Calculated properties

crystal & symmetry & case & method & remark & result \\
\hline
Nb2CrFe3 & R-3m & neutral chromium-on-niobium antisite (Cr_Nb), 24-atom cell, from the pure elements & r2SCAN & doubtful: the cells may be in different spin or electronic states, so their differences needn't come from the stated change & formation enthalpy -1.96 eV \\
CuBSe2 & C2/m & arsenic dopant on a selenium site (As_Se) (4-fold site), 1 in 16 & r2SCAN & - & substitutional energy 1.09 eV \\